{"formula": "BiSbSeTe2", "sg": "R3m", "case": "2D sheet, 2L", "xc": "r2SCAN+rVV10", "remark": "doubtful", "conduction band minimum below the vacuum level [eV]": 4.5}
{"formula": "Li4PCl", "sg": "R-3m", "case": "(11-20) surface, 8.4 Å film", "xc": "GGA-PBEsol", "conduction band minimum below the vacuum level [eV]": 2.6}
{"formula": "ordered Sb2Se1.5S1.5", "sg": "Pmn21", "xc": "PBE+D3(BJ)", "volume [Å³ per atom]": 25}
{"formula": "β-AlGaO3 (100)", "sg": "C2/m", "case": "thickness t = 5.9 Å", "xc": "HSE06@PBE", "VBM depth below vacuum [eV]": 8.2}
{"formula": "ordered Mg0.375Zn0.625O", "sg": "Pm", "case": "lanthanum-for-magnesium substitution (site 2 of 3), 1 out of 6", "xc": "LDA", "theoretical largest Eg near the Fermi energy [eV]": 1.431, "theoretical energy gap between occupied and unoccupied states [eV]": 0.000}
{"formula": "MgCaC2N4", "sg": "C2/m", "xc": "PET-OMAD-S (machine-learned potential)", "lowest zone-center optical phonon frequency (negative if imaginary) [1/cm]": 168.1}
{"formula": "SnSe2 (110)", "sg": "I-42d", "case": "thickness t = 13.4 Å", "xc": "r²SCAN", "theoretical minimum vertical band gap [eV]": 1.567, "measured": "bulk SnSe2 (CdI2 type (C6), P-3m1): smallest direct gap 1.62 eV (direct transition, optical absorption)"}
{"formula": "BaHgO2", "sg": "R-3m", "xc": "HSE06@PBE", "theoretical minimum vertical band gap [eV]": 4.192}
{"formula": "WTaN2 (010)", "sg": "Cm", "case": "thickness t = 4.5 Å", "xc": "GGA-PBEsol", "surface formation energy [J m⁻²]": 1.6}
{"formula": "MnRb2S2", "sg": "Ibam", "case": "gold-for-manganese substitution, 1 out of 6", "xc": "PET-OMat-S+D3(BJ) (machine-learned potential)", "remark": "not the ground state", "substitution energy E_sub [eV]": 0.9}
{"formula": "PtAg3", "sg": "Pm-3m", "xc": "GGA-PBE", "electronic DOS in a window of about ±0.4 eV centered on the Fermi energy [states/eV per atom]": 0.319, "Drude plasma energy ħω_p averaged over directions [eV]": 6.830, "mean ρ0 × λ over crystal directions [10⁻¹⁶ Ω m²]": 10.42, "mixing energy relative to Pt and Ag in the Fm-3m structure [meV atom⁻¹]": 8.580}
{"formula": "Ta2O5", "sg": "Cmmm", "case": "(010) surface, 6.5 Å film", "xc": "GGA-PBE", "conduction band minimum below the vacuum level [eV]": 3.5, "measured": "Ta2O5 (phase not stated): electron affinity 3.3 eV"}
{"formula": "InNaTe2 (101)", "sg": "I4/mcm", "case": "thickness t = 5.4 Å", "xc": "GGA-PBE", "VBM depth below vacuum [eV]": 4.3}
{"formula": "ordered In0.125Ga0.875Se", "case": "2D sheet", "xc": "GGA-PBEsol", "conduction band minimum below the vacuum level [eV]": 4.0}
{"formula": "SnZn4SiO8", "sg": "I-4", "case": "lithium-for-zinc substitution, 1 out of 8", "xc": "r2SCAN+D3(BJ)-ATM", "theoretical largest Eg near the Fermi energy [eV]": 2.495, "theoretical energy gap between occupied and unoccupied states [eV]": 0.000}
{"formula": "SnZr2Sr2BaO9", "sg": "Cmmm", "xc": "MACE-MPA-0 (machine-learned potential)", "ΔEf [eV per atom]": -3.0}
{"formula": "Ga4P2AsSb", "sg": "Cm", "xc": "PET-OMat-S (machine-learned potential)", "volume [Å³ per atom]": 24}
{"formula": "BiIn", "sg": "F-43m", "xc": "GGA-PBE", "remark": "doubtful", "electronic DOS in a window of about ±0.2 eV centered on the Fermi energy [states/eV per atom]": 0.116}
{"formula": "Ta2HfSi6", "sg": "C222", "xc": "GGA-PBEsol", "ΔEf [eV per atom]": -0.6}
{"formula": "In5AlP6", "sg": "P-4m2", "case": "Cd substituting for Al, 1 in 4", "xc": "GGA-PBE", "theoretical largest Eg near the Fermi energy [eV]": 0.916, "theoretical energy gap between occupied and unoccupied states [eV]": 0.000}
{"formula": "Bi2Ba2O2Se3", "sg": "C2/m", "case": "phosphorus-for-selenium substitution (6-fold site), 1 out of 9", "xc": "GGA-PBE", "remark": "doubtful", "net spin magnetization integrated over the cell [μ_B]": 0.452, "highest spin moment of any atom [μ_B]": 0.195}
{"formula": "ZnNaSb (100)", "sg": "P4/nmm", "case": "thickness t = 4.5 Å", "xc": "GGA-PBE", "conduction band minimum below the vacuum level [eV]": 3.0}
{"formula": "MoNbS2Se2", "sg": "P-6m2", "case": "neutral molybdenum antisite on the niobium site, vs. pure elements, 24 atoms/cell", "xc": "rev-vdW-DF2", "formation enthalpy [eV]": 0.6}
{"formula": "delta-TiH2", "sg": "Fm-3m", "case": "Fe substituting for Ti, 1 in 8", "xc": "GGA-PBEsol", "substitution energy E_sub [eV]": 1.8}
{"formula": "Rb3As", "sg": "P63/mmc", "case": "germanium-for-arsenic substitution, 1 out of 6", "xc": "r²SCAN", "lattice constant a [Å]": 6.118, "unit-cell parameter c [Å]": 10.84, "average of the 11 shortest interatomic distances from the doping site [Å]": 3.836, "relative change in volume per atom [%]": 2.139}
{"formula": "ZrMoN2", "sg": "P-6m2", "case": "(11-20) surface, 7.5 Å film", "xc": "GGA-PBE", "nearest-neighbor distance averaged over all atoms [Å]": 2.109, "film thickness measured between the outermost atomic centers [Å]": 6.152, "shortest interatomic distance [Å]": 2.023}
{"formula": "Ga2AlP3", "sg": "Cmc21", "xc": "GFN1-xTB (tight binding)", "volume [Å³ per atom]": 22}
{"formula": "TiSiO4 (100)", "sg": "Cmmm", "case": "thickness t = 6.3 Å", "xc": "r²SCAN", "theoretical VBM–CBM gap [eV]": 3.6}
{"formula": "4H-Ag", "sg": "P63/mmc", "case": "(0001) surface, 7.3 Å film", "xc": "SCC-DFTB (tight binding)", "surface formation energy [J m⁻²]": 1.1, "measured": "Ag (Fm-3m): mean surface energy 1.14 J/m²"}
{"formula": "PtIr4 (110)", "sg": "I4/m", "case": "thickness t = 4.3 Å", "xc": "LDA", "work function [eV]": 5.5}
{"formula": "zinc-blende GaAs (110)", "sg": "F-43m", "case": "thickness t = 8.0 Å", "xc": "PBEsol+D3(BJ)", "remark": "doubtful: it includes the strain energy of another functional's geometry", "surface formation energy [J m⁻²]": 1.0, "measured": "surface energy 0.76 J/m² ((110) face, fracture surface energy)"}
{"formula": "Sn2TiZrS8", "sg": "P2", "xc": "MACE-MPA-0+D3(BJ) (machine-learned potential)", "ΔEf [eV per atom]": -1.0}